Computed values

We ran DFT-r2SCAN on Sc2MgPt2 (space group Immm) and found that its volume per atom is 18.8 A^3/atom.

We ran DFT-r2SCAN on monoclinic Pd8NbTi2 (space group C2/m, no. 12) and found that its volume per atom is 15.2 A^3/atom.

When rhombohedral PuFrF6 (space group R-3, no. 148) is calculated with r2SCAN+U, the volume per atom is 20.1 A^3/atom.

When monoclinic Co2Ca2Ge2C (space group C2/m, no. 12) is calculated with DFT-r2SCAN, the volume per atom is 16.6 A^3/atom.